Computed values

According to DFT-PBEsol, Rb2AgInBr4 in P2/m, monoclinic has a hole effective mass (harmonic mean over directions) of 1.323 mₑ, an isotropic shear modulus μ (Hill approximation) of 6.28 GPa, an isotropic Young's modulus in the Voigt–Reuss–Hill (VRH) scheme of 16.81 GPa, a Poisson's ratio (Hill) of 0.338 and an isotropic aggregate V_P of 2.421 km/s.
At the MACE-MPA-0 (machine-learned potential) level, InAl2NP2 in I-4m2 shows a bulk modulus of 104 GPa.
At the rSCAN level, CuAu-type CuInSe2 (+1.5% biaxial strain in the (001) plane) shows a strain energy of 1.983 meV per atom and an avg. in-plane stress (+ = tension) of 0.949 GPa.
According to r2SCAN+D3(BJ), AsCl2Br in P1, triclinic (at 4 GPa) has a V/N of 24.8 Å³ per atom.